First-principles data

1. InAuNiSn (space group P3m1): MACE-MPA-0 (machine-learned potential) shear modulus (VRH average) 30.34 GPa, polycrystalline Young's modulus (Hill) 81.14 GPa, elastic modulus C11 113.0 GPa, elastic modulus C12 67.06 GPa, elastic modulus C13 57.84 GPa, elastic modulus C33 162.6 GPa
2. Pb5SSe2Te2 (space group R3m): PET-MAD-S 1.6 (machine-learned potential) shear modulus (VRH average) 22.51 GPa, polycrystalline Young's modulus (Hill) 57.90 GPa, elastic modulus C11 74.03 GPa, elastic modulus C12 25.29 GPa, elastic modulus C13 36.32 GPa, elastic modulus C33 62.32 GPa
3. InCu2ScO4 (space group C2/m): PBEsol shear modulus (VRH average) 38.76 GPa, polycrystalline Young's modulus (Hill) 106.4 GPa, ν_H 0.373, v_L (polycrystal) 5.883 km s⁻¹, transverse elastic wave velocity in the polycrystal 2.650 km s⁻¹
4. InScO3 (space group R-3): MACE-MPA-0+D3(BJ) (machine-learned potential) shear modulus (VRH average) 71.61 GPa, polycrystalline Young's modulus (Hill) 188.1 GPa, elastic modulus C11 281.1 GPa, elastic modulus C12 141.8 GPa, elastic modulus C13 111.2 GPa, elastic modulus C33 234.5 GPa
5. Zn2MgS2Se (space group P3m1): PET-OMAD-S (machine-learned potential) shear modulus (VRH average) 25.16 GPa, polycrystalline Young's modulus (Hill) 66.65 GPa, elastic modulus C11 103.3 GPa, elastic modulus C12 44.41 GPa, elastic modulus C13 38.95 GPa, elastic modulus C33 118.9 GPa
6. Sr3CaMg8 (space group P3m1): MACE-MPA-0 (machine-learned potential) shear modulus (VRH average) 16.24 GPa, polycrystalline Young's modulus (Hill) 40.24 GPa, highest Γ-point phonon frequency of the simulation cell 230.8 cm⁻¹, ΔH_mix relative to CaMg2 (P63/mmc) and SrMg2 (P63/mmc) 1.498 meV atom⁻¹, ν_H 0.238, v_L (polycrystal) 4.590 km s⁻¹
7. Fe4Cr3 (space group C2/m): SevenNet-0 (machine-learned potential) shear modulus (VRH average) 42.53 GPa, polycrystalline Young's modulus (Hill) 115.1 GPa
8. ScIn3O6 (space group R3): SevenNet-l3i5 (machine-learned potential) shear modulus (VRH average) 61.15 GPa, polycrystalline Young's modulus (Hill) 162.2 GPa, elastic modulus C11 259.4 GPa, elastic modulus C12 136.3 GPa, elastic modulus C13 105.7 GPa, elastic modulus C33 205.7 GPa
9. AlMnCrSb (space group P21): PET-OMat-S (machine-learned potential) shear modulus (VRH average) 48.55 GPa, polycrystalline Young's modulus (Hill) 127.7 GPa
10. ZnMg4O5 (space group Immm): LDA shear modulus (VRH average) 122.0 GPa, polycrystalline Young's modulus (Hill) 299.0 GPa, ν_H 0.226, v_L (polycrystal) 8.818 km s⁻¹, transverse elastic wave velocity in the polycrystal 5.248 km s⁻¹
11. ScZr2C3 (space group I4/mmm): PET-OMAD-S (machine-learned potential) shear modulus (VRH average) 120.5 GPa, polycrystalline Young's modulus (Hill) 302.4 GPa, elastic modulus C11 358.7 GPa, elastic modulus C12 163.9 GPa, elastic modulus C13 94.24 GPa, elastic modulus C33 424.1 GPa
12. TaTiGe2Si2 (space group C2): PET-MAD-S 1.6 (machine-learned potential) shear modulus (VRH average) 109.1 GPa, polycrystalline Young's modulus (Hill) 261.2 GPa, ν_H 0.197, v_L (polycrystal) 6.026 km s⁻¹, transverse elastic wave velocity in the polycrystal 3.702 km s⁻¹, Debye temperature from elastic constants 493.7 K
13. Cd2AsI (space group R3m): PET-OMat-S (machine-learned potential) shear modulus (VRH average) 7.05 GPa, polycrystalline Young's modulus (Hill) 18.58 GPa, elastic modulus C11 53.04 GPa, elastic modulus C12 25.51 GPa, elastic modulus C13 5.55 GPa, elastic modulus C33 14.34 GPa
14. YSc4N5 (space group I4/mmm): PET-OMAD-S (machine-learned potential) shear modulus (VRH average) 152.4 GPa, polycrystalline Young's modulus (Hill) 361.2 GPa, elastic modulus C11 397.1 GPa, elastic modulus C12 89.77 GPa, elastic modulus C13 85.19 GPa, elastic modulus C33 404.9 GPa
15. Lu2PBi (space group R-3m): MACE-MPA-0 (machine-learned potential) shear modulus (VRH average) 38.01 GPa, polycrystalline Young's modulus (Hill) 96.67 GPa, elastic modulus C11 107.5 GPa, elastic modulus C12 34.18 GPa, elastic modulus C13 62.59 GPa, elastic modulus C33 109.8 GPa
16. InGa3As2Sb2 (space group R3m): PET-OMat-S (machine-learned potential) shear modulus (VRH average) 28.08 GPa, polycrystalline Young's modulus (Hill) 70.54 GPa, elastic modulus C11 89.91 GPa, elastic modulus C12 29.86 GPa, elastic modulus C13 23.91 GPa, elastic modulus C33 98.60 GPa
17. Ga2ScYO6 (space group R3): MACE-MPA-0 (machine-learned potential) shear modulus (VRH average) 66.43 GPa, polycrystalline Young's modulus (Hill) 175.3 GPa, highest Γ-point phonon frequency of the simulation cell 635.4 cm⁻¹, ΔH_mix relative to YGaO3 (R32) and ScGaO3 (R32) -8.666 meV atom⁻¹, ν_H 0.319, v_L (polycrystal) 6.897 km s⁻¹
18. PtPdGeSi (space group Pmc21): MACE-MPA-0 (machine-learned potential) shear modulus (VRH average) 49.95 GPa, polycrystalline Young's modulus (Hill) 134.3 GPa, ν_H 0.344, v_L (polycrystal) 4.459 km s⁻¹, transverse elastic wave velocity in the polycrystal 2.173 km s⁻¹, Debye temperature from elastic constants 289.7 K
19. zincblende SiGe: LDA shear modulus (VRH average) 62.12 GPa, polycrystalline Young's modulus (Hill) 150.1 GPa, elastic modulus C11 148.3 GPa, elastic modulus C12 54.64 GPa, elastic modulus C44 75.07 GPa, ν_H 0.208
20. GaIn2Sc3N6 (space group C2/m): MACE-MPA-0 (machine-learned potential) shear modulus (VRH average) 110.2 GPa, polycrystalline Young's modulus (Hill) 274.6 GPa, highest Γ-point phonon frequency of the simulation cell 539.8 cm⁻¹
21. CuGaAl (space group F-43m): PET-OMat-S (machine-learned potential) shear modulus (VRH average) 31.48 GPa, polycrystalline Young's modulus (Hill) 84.06 GPa, elastic modulus C11 116.7 GPa, elastic modulus C12 68.97 GPa, elastic modulus C44 37.91 GPa, ν_H 0.335
22. Cd4SeS2Te (space group Pm): Stillinger-Weber (force field) shear modulus (VRH average) 31.34 GPa, polycrystalline Young's modulus (Hill) 78.70 GPa, highest Γ-point phonon frequency of the simulation cell 362.3 cm⁻¹, ΔH_mix relative to Cd4S3Te (Pmm2) and Cd4Se3Te (Pmm2) 1.087 meV atom⁻¹, ν_H 0.256, v_L (polycrystal) 4.200 km s⁻¹
23. magnesium metasilicate (MgSiO3) (space group C2/m): rigid-ion Morse (force field) shear modulus (VRH average) 81.20 GPa, polycrystalline Young's modulus (Hill) 205.2 GPa, ν_H 0.264, v_L (polycrystal) 8.778 km s⁻¹, transverse elastic wave velocity in the polycrystal 4.972 km s⁻¹, Debye temperature from elastic constants 760.3 K [measured: MgSiO3 (enstatite, Pbca): Poisson's ratio = 0.22, Debye temperature = 731 K (from elastic constants, from room-temperature mean sound velocity); MgSiO3 (perovskite (GdFeO3 type), Pnma): shear modulus = 184.2 GPa (Hill average); MgSiO3 (perovskite, Pnma): longitudinal speed of sound = 10.94 km/s (298 K, isotropic average), transverse speed of sound = 6.58 km/s (298 K); MgSiO3 (phase not stated): Young's modulus = 90 GPa (ceramic)]
24. Ta2Nb2CN3 (space group P3m1): PET-OMat-S (machine-learned potential) shear modulus (VRH average) 197.5 GPa, polycrystalline Young's modulus (Hill) 489.9 GPa, elastic modulus C11 561.4 GPa, elastic modulus C12 169.5 GPa, elastic modulus C13 164.1 GPa, elastic modulus C33 725.4 GPa
25. ZrCe3O8 (space group Pm-3m): PBE shear modulus (VRH average) 75.45 GPa, polycrystalline Young's modulus (Hill) 199.6 GPa, highest Γ-point phonon frequency of the simulation cell 585.7 cm⁻¹, ν_H 0.323, v_L (polycrystal) 6.500 km s⁻¹, transverse elastic wave velocity in the polycrystal 3.325 km s⁻¹
26. Nb6C5N (space group P-31m): PET-OMAD-S (machine-learned potential) shear modulus (VRH average) 149.2 GPa, polycrystalline Young's modulus (Hill) 381.5 GPa, highest Γ-point phonon frequency of the simulation cell 720.1 cm⁻¹, ΔH_mix relative to NbN (P63/mmc) and NbC (P63/mmc) -16.01 meV atom⁻¹
27. Zr3Mg2O8 (space group P63mc): MACE-MPA-0 (machine-learned potential) shear modulus (VRH average) 51.63 GPa, polycrystalline Young's modulus (Hill) 136.3 GPa, elastic modulus C11 284.0 GPa, elastic modulus C12 118.9 GPa, elastic modulus C13 70.69 GPa, elastic modulus C33 138.7 GPa
28. Si4GeC2Sn (space group Pm): PET-MAD-S 1.6 (machine-learned potential) shear modulus (VRH average) 66.82 GPa, polycrystalline Young's modulus (Hill) 166.5 GPa, highest Γ-point phonon frequency of the simulation cell 806.3 cm⁻¹, ν_H 0.246, v_L (polycrystal) 6.869 km s⁻¹, transverse elastic wave velocity in the polycrystal 3.988 km s⁻¹
29. Sc7La (space group P-6m2): PET-OMat-S (machine-learned potential) shear modulus (VRH average) 22.58 GPa, polycrystalline Young's modulus (Hill) 58.31 GPa, highest Γ-point phonon frequency of the simulation cell 193.6 cm⁻¹, ν_H 0.291, v_L (polycrystal) 4.609 km s⁻¹, transverse elastic wave velocity in the polycrystal 2.502 km s⁻¹
30. NbTa2Ge3Si3 (space group C2): MACE-MPA-0 (machine-learned potential) shear modulus (VRH average) 129.5 GPa, polycrystalline Young's modulus (Hill) 322.5 GPa
31. Rb3CsCl4 (space group Im-3m): MACE-MPA-0 (machine-learned potential) shear modulus (VRH average) 9.15 GPa, polycrystalline Young's modulus (Hill) 22.96 GPa, highest Γ-point phonon frequency of the simulation cell 129.6 cm⁻¹, ΔH_mix relative to RbCl (Pm-3m) and CsCl (Pm-3m) 7.786 meV atom⁻¹, ν_H 0.254, v_L (polycrystal) 2.901 km s⁻¹
32. Al2Ga3BP6 (space group Cm): PET-OMAD-S (machine-learned potential) shear modulus (VRH average) 51.84 GPa, polycrystalline Young's modulus (Hill) 130.2 GPa, highest Γ-point phonon frequency of the simulation cell 613.5 cm⁻¹, ΔH_mix relative to GaBP2 (R3m) and GaAlP2 (R3m) -6.453 meV atom⁻¹